Simulation summary

At the HSE06 with r2SCAN's spin-orbit shift level, a bilayer with MoSe2 on top of CdPSe3 shows a computed energy gap of CdPSe3 of 2.37 eV and a computed energy gap of MoSe2 of 1.79 eV. According to HSE06 with r2SCAN's spin-orbit shift, BiOI on WSi2N4 has a computed energy gap of WSi2N4 of 2.73 eV and a computed energy gap of BiOI of 2.01 eV. At the HSE06 with r2SCAN's spin-orbit shift level, Bi2Te3 on SiH shows a computed energy gap of SiH of 2.91 eV. According to HSE06 with r2SCAN's spin-orbit shift, WSeS on MoSe2 has a computed energy gap of MoSe2 of 1.79 eV and a computed energy gap of WSeS of 1.90 eV. At the HSE06 with r2SCAN's spin-orbit shift level, a bilayer with CF on top of WS2 shows a computed energy gap of WS2 of 2.04 eV and a computed energy gap of CF of 4.91 eV. At the HSE06 with r2SCAN's spin-orbit shift level, a bilayer with LaOI on top of PdSe2 shows a computed energy gap of PdSe2 of 2.25 eV and a computed energy gap of LaOI of 4.50 eV. According to HSE06 with r2SCAN's spin-orbit shift, a bilayer with HfSSe on top of HfNBr has a computed energy gap of HfNBr of 2.97 eV and a computed energy gap of HfSSe of 1.41 eV. At the HSE06 with r2SCAN's spin-orbit shift level, a bilayer with YOBr on top of BiOBr shows a computed energy gap of BiOBr of 3.08 eV and a computed energy gap of YOBr of 5.89 eV. At the HSE06 with r2SCAN's spin-orbit shift level, a bilayer with ZrSe2 on top of InSe shows a computed energy gap of InSe of 2.39 eV and a computed energy gap of ZrSe2 of 1.08 eV. According to HSE06 with r2SCAN's spin-orbit shift, a bilayer with WTeSe on top of HfSeS has a computed energy gap of HfSeS of 1.41 eV and a computed energy gap of WTeSe of 1.49 eV. According to HSE06 with r2SCAN's spin-orbit shift, a bilayer with LaOCl on top of SnS2 has a computed energy gap of SnS2 of 2.46 eV and a computed energy gap of LaOCl of 5.90 eV. According to HSE06 with r2SCAN's spin-orbit shift, MoO3 on PtTe2 (remark: unreliable, as it has next to no gap) has a computed energy gap of PtTe2 of 0.646 eV and a computed energy gap of MoO3 of 3.04 eV.